{"formula": "HZO", "sg": "Pc", "case": "Si_Hf-V_O pair, polar orthorhombic phase, Hf and Zr in alternate (001) planes, charge +2, on the O site with 2 Hf at 2.04 to 2.14 Å and 1 Zr at 2.17 Å, atom: Hf with 6 O at 2.05 to 2.17 Å, 2.3 Å from the defect", "xc": "HSE06 ΔSCF on r²SCAN geometries", "remark": "such values missed their lab check, which had only other elements; the frozen core may make Hf's shifts 10 to 20% too large", "core-level Hf 4f binding-energy shift (relative to the perfect crystal) [eV]": 0.51}
{"formula": "F-terminated amorphous SiO2 (4.1 F nm⁻²)", "case": "surface O atom (bonded to Si, and to C of the adsorbate; 1.1 Å below the adsorbate-free surface's top heavy atom) beside reacted MeCHO (inserted into a surface Si-O bond), adsorbate coverage of 0.69 per nm²", "xc": "HSE06 ΔSCF on r²SCAN+rVV10 geometries", "remark": "its lab check passed, but had no case like this; one small patch, and a learned potential made the glass; the surface is metastable, as it has a lower form; other products may be lower", "core-level O 1s binding energy (from the vacuum level of the adsorbate-free surface, calibrated to one measured line) [eV]": 538.53, "core-level O 1s binding-energy shift (relative to the substrate's own line) [eV]": -0.27}
{"formula": "rocksalt MgO", "case": "film orientation: (001), biaxial strain: +1%, SG: I4/mmm, axes: pseudocubic, a ≤ b", "xc": "r²SCAN+rVV10", "remark": "this method missed its lab check; r2SCAN+rVV10 missed a lab check of how strain shifts anatase's soft mode", "soft-mode frequency along a [cm-1]": 381, "soft-mode frequency along b [cm-1]": 381, "soft-mode frequency along c [cm-1]": 436, "soft-mode share of the ionic permittivity along a": 1, "soft-mode share of the ionic permittivity along b": 1, "soft-mode share of the ionic permittivity along c": 1}
{"formula": "reaction [Ta(C3H2O4)(OH)3(H2O)] + C3H4O4 ⇌ [Ta(C3H2O4)(C3H3O4)(OH)2(H2O)] + H2O in aqueous solution", "case": "ligand, in any protonation state: malonate", "xc": "r²SCAN-D4/SMD//B3LYP-D4 with no outer waters", "remark": "not checked against measurements, and ωB97M-V/SMD's mean absolute error on binding constants is 8.1 log units", "log10 of the equilibrium constant at 25 °C": -2.8}
{"formula": "IGZO", "sg": "P2/m", "case": "O_i, net charge -2, row-wise ordering of Ga and Zn atoms", "xc": "r2SCAN", "remark": "such values missed their lab check, which had only other elements", "initial-state Ga 2p binding-energy shift from the perfect crystal (one atom 1.9 Å from the defect's centre) [eV]": -1.03, "initial-state Zn 2p binding-energy shift from the perfect crystal (one atom 2.0 Å from the defect's centre) [eV]": -0.91, "initial-state Zn 2p binding-energy shift from the perfect crystal (one atom 2.1 Å from the defect's centre) [eV]": -0.99, "initial-state Zn 2p binding-energy shift from the perfect crystal (one atom 2.2 Å from the defect's centre) [eV]": -0.90, "initial-state Zn 2p binding-energy shift from the perfect crystal (one atom 2.5 Å from the defect's centre) [eV]": -0.83, "initial-state Ga 2p binding-energy shift from the perfect crystal (one atom 2.6 Å from the defect's centre) [eV]": -0.75}
{"formula": "La-substituted polar orthorhombic Hf0.5Zr0.5O2 with La on 6.25% of cation sites and 1.56% of the O sites vacant to compensate it", "case": "on a (001) polar-phase template at -3% epitaxial strain, in its own energetically favored orientation, one Hf15Zr15La2O63 quasirandom configuration", "xc": "r²SCAN+rVV10", "mean Bader charge of La [e]": 2.13, "mean Bader charge of Hf [e]": 2.72, "mean Bader charge of Zr [e]": 2.68, "mean Bader charge of O [e]": -1.35}
{"formula": "LuRhSn", "sg": "P-62m", "case": "relaxed using the r2SCAN functional", "xc": "PBEsol", "product ρλ of resistivity and mean free path (constant mean free path, along a) [×10⁻¹⁶ Ω m²]": 22.2, "product ρλ of resistivity and mean free path (constant mean free path, along c) [×10⁻¹⁶ Ω m²]": 12.5, "product ρλ of resistivity and mean free path (constant mean free path, from the conductivity's mean over directions) [×10⁻¹⁶ Ω m²]": 17.7}
{"formula": "α-aluminum oxide", "sg": "R-3c", "case": "Ge_Al-H_i pair, charge +1, spin 1/2, about C1 symmetry, nucleus: O with 3 Al at 1.87 to 1.94 Å and 1 Ge at 2.14 Å, 2.14 Å from the atom with the most spin", "xc": "HSE06", "remark": "this charge is never the stable one", "principal ¹⁷O hyperfine value (smallest in size) [MHz]": -63.3, "principal ¹⁷O hyperfine value (middle in size) [MHz]": -63.4, "principal ¹⁷O hyperfine value (largest in size) [MHz]": -104, "core-polarization part of the isotropic ¹⁷O hyperfine coupling [MHz]": 10.1}
{"formula": "zinc-blende GaAs", "sg": "F-43m", "case": "O on As's site next to a vacancy of Ga, charge 0, spin 1, about Cs symmetry, nucleus: As with 4 Ga at 2.45 to 2.47 Å, 4.09 Å from the atom with the most spin, mean of 2 alike", "xc": "r²SCAN on HSE06 geometries", "remark": "the isotropic part lacks core polarization; in a test radical the isotropic part was over 25% off the all-electron value", "isotropic ⁷⁵As hyperfine coupling a [MHz]": 9.07, "axial ⁷⁵As hyperfine coupling b (A∥ = a + 2b) [MHz]": 7.65}
{"formula": "free-standing (001) slab of polar orthorhombic (Pca21) ZrO2 with 6 cation layers", "case": "polar c axis, 1 O²⁻ moved from the negative face to the positive face per 1×2 surface supercell of 53 Å²", "xc": "HSE06 on r²SCAN+rVV10 geometries", "remark": "not checked against measurements; the k-mesh can miss a band edge", "ionisation energy (polarization's positive face) [eV]": 7.67, "ionisation energy (polarization's negative face) [eV]": 8.24, "electron affinity (polarization's positive face) [eV]": 3.20, "electron affinity (polarization's negative face) [eV]": 3.78, "computed band gap (counting any surface states) [eV]": 4.47}
{"formula": "paired Y_Hf and V_O at the 180° DW on (010) in o-Hf0.5Zr0.5O2 (Pca2_1)", "case": "with tetragonal displacements inverted across the wall and no slip of the polar layers, giving local Pbca order, alternating cation planes normal to c, defect associate of charge +1 occupying (0, 0, 0) and (0.25, -0.25, -0.25) in reduced coordinates of the nonpolar parent, 3-fold oxygen site, 53 Å² of wall per associate, wall motion taking oxygen across the cation plane", "xc": "LDA on r²SCAN+rVV10 geometries", "remark": "not checked against measurements", "barrier for the same area of wall without the defect [eV]": 0.766}
{"formula": "β-silicon nitride", "sg": "P6_3/m", "case": "B_Si-O_N pair, charge -1, spin 1/2, on the N site with 3 Si at a mean 1.74 Å, about C1 symmetry, nucleus: O with 2 Si at 1.63 to 1.64 Å, part of the defect, 2.71 Å from the atom with the most spin", "xc": "HSE06", "remark": "this charge is never the stable one", "isotropic ¹⁷O hyperfine coupling a [MHz]": -7.46, "axial ¹⁷O hyperfine coupling b (A∥ = a + 2b) [MHz]": -0.52, "quadrupole coupling eQVzz/h of ¹⁷O [MHz]": -5.33, "field-gradient asymmetry η": 0.17, "net spin on the atom (in its Voronoi cell) [electrons]": 0.007, "net s spin on the atom (in its PAW sphere) [electrons]": 0.001}
{"formula": "CH2CHCHCCH2* dissociation to CH2CCHCCH2* + H* at the (111) surface of molybdenum", "xc": "harmonic transition-state theory on optB88-vdW//rev-vdW-DF2", "remark": "the same calculation in rev-vdW-DF2 missed its lab check on barriers", "log10 of the forward rate constant in s⁻¹ (200 °C)": 8.1, "log10 of the forward rate constant in s⁻¹ (300 °C)": 9.0, "log10 of the forward rate constant in s⁻¹ (400 °C)": 9.6, "log10 of the backward rate constant in s⁻¹ (300 °C, per site at unit coverages)": 6.3, "log10 of the reaction probability per collision from the gas (300 °C)": 0.0}
{"formula": "titanium disilicide", "sg": "Fddd", "case": "unsupported Ø 0.95 nm nanowire with [100] axial orientation, made, axes chosen so that a < b < c, 24-atom Ti8Si16 repeat unit", "xc": "PBEsol on rescaled r²SCAN geometries", "remark": "not checked against measurements; partly reconstructed from the ideal cut", "excess energy over the bulk crystal (0 K) [eV/atom]": 0.802, "excess energy per nominal surface area (0 K) [J/m²]": 2.19}
{"formula": "a-Si2N2O", "case": "reaction Si-O + HBr → Si-Br + H-O of one molecule with one Si-O bond, one bond chosen as representative, 1.63 Å long, coordination 2 O + 2 N at the attacked Si and 2 Si at the leaving O, angle at that O 135°", "xc": "r²SCAN+rVV10", "remark": "this method missed its lab check on reaction energies; a learned potential made the glass", "free energy of reaction (each gas at 1 bar, 25 °C) [eV]": 2.72, "free energy of reaction (each gas at 1 bar, 400 °C) [eV]": 3.33, "free energy of reaction (each gas at 1 bar, 900 °C) [eV]": 4.10}
{"formula": "cubic indium(III) arsenide", "sg": "F-43m", "case": "Pd_i", "xc": "r²SCAN+rVV10", "Bader charge of the Pd atom (defect charge 0) [e]": -0.33}
{"formula": "gallium(III) nitride", "sg": "P6_3mc", "case": "Sn substituting for Ga at an a-type threading edge dislocation (TED), Burgers vector 1/3⟨11-20⟩, line along [0001], glide plane (1-100), core structure: 5/7 ring, one defect per 10.4 Å of line", "xc": "r2SCAN", "remark": "not checked against measurements", "transition level above the bulk valence band (+1/0, at the core) [eV]": 1.49, "transition level above the bulk valence band (0/-1, at the core) [eV]": 1.77}
{"formula": "Hf0.5Zr0.5O2/SiO2 on Si(001)", "case": "O atom (bonded to 2 Si at 1.59 to 1.67 Å with an angle of 139°; 3.5 Å from the defect's centre; 0.8 Å into the amorphous SiO2 from the Si/SiO2 interface at the channel's lower face) at a Si dangling bond (backed by three Si) (charge -1; 0.4 Å into the Si from the Si/SiO2 interface at the channel's lower face) in a stack", "xc": "PBEsol ΔSCF on HSE06 geometries", "remark": "atoms' shifts narrowly missed their lab check; one small model of the interface", "core-level O 1s binding-energy shift (relative to the same atom without the defect) [eV]": -0.40, "initial-state part of the O 1s shift (relative to the same atom without the defect) [eV]": -0.38, "final-state (screening) part of the O 1s shift (relative to the same atom without the defect) [eV]": -0.02}
{"formula": "additional La atom in phosphosilicate glass (PSG) containing one P atom for every eight Si atoms", "case": "charge state 0, averaged over the lowest-energy site in each cell", "xc": "r2SCAN", "remark": "this method missed its lab check; the glass is a bond-switching model", "distance from La to its nearest atom [Å]": 2.19}
{"formula": "pristine ruthenium (0001) substrate", "case": "C atom (in C14H16Ru; bonded to H, 2 C and Ru; one of 5 alike) of reacted Ru(EtCp)2 (split into C14H16Ru (on Ru) and 2 × H (on Ru)), adsorbate coverage of 0.99 per nm²", "xc": "r²SCAN on r²SCAN+rVV10 geometries", "remark": "other products may be lower", "Bader charge of C (ground state) [e]": -0.22, "Bader charge of C (with the core hole, counting its charge) [e]": -1.23, "adsorbate's gain of Bader electrons with the core hole (which overstates the charge transfer)": 0.66, "range of the initial-state C 1s shifts over the like atoms (highest less lowest) [eV]": 0.30}
{"formula": "reaction [TaF(OH)4(H2O)] + HF ⇌ [TaF2(OH)3(H2O)] + H2O in aqueous solution", "xc": "ωB97M-V/SMD//B3LYP-D4 with 12 explicit outer waters", "remark": "not checked against measurements, and ωB97M-V/SMD's mean absolute error on binding constants is 1.8 log units", "log10 of the equilibrium constant at 25 °C": 5.5, "standard Gibbs energy of reaction at 25 °C [kJ/mol]": -31.3}
{"formula": "second transition state in the aqueous cleavage of the Si-Si bond of SiH(SiH3)2-SiH3 (a cluster model of silicon) by HF2⁻", "case": "3 further explicit waters, etchant at 1 mol/L, associative path; at this point: Si-Si breaks and H transfer", "xc": "B3LYP-D4/C-PCM", "Si-Si distance (bond to the leaving group) [Å]": 3.415, "magnitude of the imaginary frequency [cm-1]": 169}
{"formula": "an O vacancy with added H near the interface of amorphous HfO2 on amorphous In3GaZn2O8", "case": "1.2 Å into the amorphous In3GaZn2O8 from interface 1", "xc": "HSE06", "remark": "one site in one model; the glass itself may hold the carrier; the passivant doesn't stay bonded at the defect; this method missed its lab check", "transition level above valence band of amorphous In3GaZn2O8 (+2/+1) [eV]": 1.38}
{"formula": "dinickel silicide", "sg": "Pnma", "case": "off-center substitutional O at the Si site", "xc": "RPBE", "remark": "not checked against measurements", "formation energy relative to that of O's most stable site (extreme Ni-rich limit, where a native defect costs no energy) [eV]": 0.06, "formation energy relative to that of O's most stable site (extreme Si-rich limit, where a native defect costs no energy) [eV]": 3.08, "formation energy relative to that of O's most stable site (chemical potentials midway between their two extremes) [eV]": 1.55}